Computed values

Ti₂BN [Cmcm], neutral B_N, 32-atom host supercell, chemical potentials taken from the elemental phases
functional: HSE06
remark: doubtful: it includes the strain energy of another functional's geometry
E_form: 2.28 eV

La₂YO₃ [P3̄m1], neutral Vac_Y, 24-atom host supercell, chemical potentials taken from the elemental phases
functional: r2SCAN
E_form: 1.84 eV